{"compound": "gas-phase dissociation MoCl3(PMe3) → MoCl2(PMe3) + Cl", "method": "PBE0-D3(BJ)//ωB97X-D3(BJ)", "remark": "not checked against measurements; a ground state's spin is unsure", "bond dissociation energy at 0 K [eV]": 3.61}
{"compound": "gas-phase dissociation Ta(NtBu)Br → TaBr + NtBu", "method": "ωB97M-V//ωB97X-D3(BJ)", "remark": "not checked against measurements; includes a large, rough spin-orbit shift; a ground state's spin is unsure; spin-contaminated", "bond dissociation energy at 0 K [eV]": 5.82}
{"compound": "the gas-phase dissociation AsH2(vinyl) → AsH(vinyl) + H", "method": "PBE0-D3(BJ)//ωB97X-D3(BJ)", "remark": "not checked against measurements", "bond dissociation energy at 0 K [eV]": 2.84}
{"compound": "gas-phase dissociation Nb(NtBu)H2 → NbH2 + NtBu", "method": "r²SCAN-D4//ωB97X-D3(BJ)", "remark": "not checked against measurements", "bond dissociation energy at 0 K [eV]": 5.54}
{"compound": "InHFCl → InFCl + H (gas phase)", "method": "r²SCAN-D4//ωB97X-D3(BJ)", "remark": "not checked against measurements", "bond dissociation energy at 0 K [eV]": 2.75}
{"compound": "gas-phase dissociation InCl2(NEtMe) → InCl(NEtMe) + Cl", "method": "ωB97M-V//ωB97X-D3(BJ)", "remark": "not checked against measurements", "bond dissociation energy at 0 K [eV]": 3.74}
{"compound": "Sn(SH)4(g) dissociating to Sn(SH)3(g) and SH(g)", "method": "PBE0-D3(BJ)//ωB97X-D3(BJ)", "remark": "not checked against measurements", "bond dissociation energy at 0 K [eV]": 2.82}
{"compound": "gas-phase dissociation Mo(CO)(CNMe) → Mo(CNMe) + CO", "system": "CNMe: methyl isocyanide", "method": "ωB97M-V//ωB97X-D3(BJ)", "remark": "not checked against measurements; a ground state's spin is unsure", "bond dissociation energy at 0 K [eV]": 1.36}
{"compound": "gas-phase dissociation AlMe(OtBu) → AlMe + OtBu", "method": "CCSD(T)//ωB97X-D3(BJ)", "remark": "not checked against measurements", "bond dissociation energy at 0 K [eV]": 3.47}
{"compound": "gas-phase dissociation MoOCl(OtBu) → MoOCl + OtBu", "method": "PBE0-D3(BJ)//ωB97X-D3(BJ)", "remark": "not checked against measurements", "bond dissociation energy at 0 K [eV]": 4.14}
{"compound": "the gas-phase dissociation PdOF → PdF + O", "method": "r²SCAN-D4//ωB97X-D3(BJ)", "remark": "not checked against measurements", "bond dissociation energy at 0 K [eV]": 3.55}
{"compound": "AlCl2(NiPr2) → AlCl(NiPr2) + Cl (gas phase)", "method": "ωB97M-V//ωB97X-D3(BJ)", "remark": "not checked against measurements", "bond dissociation energy at 0 K [eV]": 5.21}
{"compound": "gas-phase dissociation Rh(allyl)2 → Rh(allyl) + allyl", "method": "CCSD(T)//ωB97X-D3(BJ)", "remark": "not checked against measurements", "bond dissociation energy at 0 K [eV]": 2.64}
{"compound": "the gas-phase dissociation LaHEt2 → LaEt2 + H", "method": "r²SCAN-D4//ωB97X-D3(BJ)", "remark": "not checked against measurements", "bond dissociation energy at 0 K [eV]": 2.90}
{"compound": "gas-phase dissociation EtSH → CH2SH + CH3", "system": "parent molecule: ethanethiol", "method": "B2GP-PLYP-D3(BJ)//ωB97X-D3(BJ)", "remark": "not checked against measurements", "bond dissociation energy at 0 K [eV]": 3.45}
{"compound": "gas-phase dissociation AlH(NMe2)2 → Al(NMe2)2 + H", "method": "ωB97M-V//ωB97X-D3(BJ)", "remark": "not checked against measurements", "bond dissociation energy at 0 K [eV]": 3.81}